Computed values

Within transition-state theory on optB88-vdW//r2SCAN+rVV10, MoCl5 adsorbed on a full inhibitor layer of trimethoxy(phenyl)silane (bound by SiPh(OMe)3 + H* → SiC8H11O2* + CH4O; 2.1 per nm²) on a-SiO2 slab with 4.1 surface OH per nm² (1.45 nm² periodic slab, gas held at 10 Pa) (remark: not checked against measurements; one patch of a glass that a learned potential made; the slab has a lower form; with estimated vibrations) is found to have a log10 of the fractional coverage of physisorbed or chemisorbed intact molecules in equilibrium with the gas at 400 °C, not counting reactions of -7.1.